DFT results

## tetragonal silver chloride(110) surface (space group #136), 7.5 Å film
HISS results
remark: doubtful: the cells may differ in a second way, such as a distortion that only some of them made, so their differences needn't come from the stated change
calculated direct gap E_g,dir: 4.046 eV
experiment: bulk AgCl (phase not stated): smallest direct gap 5.46 eV (4.2 K, exciton peak plus binding energy, optical absorption)

## Zn4Ge4SiAs7 (space group P1), middle pair
HSE06 results
calculated largest eigenvalue gap in the neighborhood of the Fermi level: 0.930 eV
calculated energy gap between occupied and unoccupied states: 0.000 eV

## trigonal NiMnSe₂ (space group #164), neutral selenium vacancy defect, 36-atom cell
PBEsol results
density of states within about 0.4 eV of the Fermi energy: 0.573 states/eV per atom
spin polarization near the Fermi level: 12.56 %
total spin magnetic moment of the cell: 28.59 μ_B
maximum site-projected spin moment: 3.592 μ_B

## hexagonal AlLa₆Sb₂(10-10) surface (space group #189), 22.0 Å film
PBEsol results
density of states within about 0.2 eV of the Fermi energy: 1.352 states/eV per atom

## orthorhombic Ge₇C (space group #25)
BEEF-vdW results
density of states within about 0.4 eV of the Fermi energy: 0.075 states/eV per atom

## triclinic HgSnS₂ (space group #2)
TM results
remark: doubtful: it includes the strain energy of another functional's geometry
ΔE_f: -0.32 eV per atom

## NbPt7 (space group C2/m), neutral Nb-on-Pt antisite (next to 12 Pt), 32-atom cell, Pt-rich
PBEsol results
energy of formation: 0.74 eV

## Al3B4N6As (space group R3m), P substituting for N (site 1 of 6), 4.17% P
vdW-DF results
density of states within about 0.4 eV of the Fermi energy: 0.045 states/eV per atom

## monoclinic ReMoS₄ (space group #6), sheet, 1 layer
r2SCAN+D3(BJ)-ATM results
calculated direct gap E_g,dir: 0.728 eV

## rhombohedral ordered Hf₁.₅Zr₀.₅CN(11-20) surface (space group #160), 6.5 Å film
HISS results
remark: doubtful: it includes the strain energy of another functional's geometry
surface energy γ: 3.60 J/m2

## orthorhombic ordered LaCuAs₀.₂₅P₀.₇₅ (space group #44)
PET-OMat-S (machine-learned potential) results
Hill-averaged shear modulus G_H: 62.97 GPa
Young's modulus E in the Hill approximation: 153.7 GPa
maximum zone-centre vibrational frequency of the computational cell: 330.6 cm-1
mixing energy relative to LaCuP and LaCuAs in the P63/mmc structure: 2.596 meV/atom
ν_VRH: 0.221
polycrystalline longitudinal elastic wave velocity v_l: 5.152 km/s

## tetragonal Ag₂MgCa₃(101) surface (space group #123), 10.4 Å film
HSE06 results
calculated E_gap: 0.00 eV

## rhombohedral InZnAuBa (space group #160)
PET-MAD-S 1.6 (machine-learned potential) results
remark: without LO-TO splitting
top zone-centre optical mode: 162 cm-1

## rhombohedral Cu₃NiMg₂ (space group #166), magnesium-site calcium, 1 in 8
HSE06 results
density of states within about 0.4 eV of the Fermi energy: 0.280 states/eV per atom

## rhombohedral PdSrF₆ (space group #148), neutral strontium vacancy defect, 32-atom cell
r2SCAN+D3(BJ)-ATM results
total spin magnetic moment of the cell: 2 μ_B
maximum site-projected spin moment: 0.264 μ_B

## inverse spinel nickel ferrite (space group #74), neutral oxygen vacancy defect (next to 2 Fe and 2 Ni), 28-atom cell
PBEsol results
remark: doubtful
density of states within about 0.4 eV of the Fermi energy: 0.620 states/eV per atom
spin polarization near the Fermi level: -75.37 %
total spin magnetic moment of the cell: 16 μ_B
maximum site-projected spin moment: 3.243 μ_B